Simulation summary

| Compound | Space group | System | Functional | Electron affinity χ [eV] |
|---|---|---|---|---|
| NpI3 | Cmcm, #63 | nanosheet, 1-layer | HSE06+D3(BJ) | 3.71 |
| BaSO4 | Pnma, #62 | (001) surface, 7.1-Å-thick slab | PBEsol | 1.39 |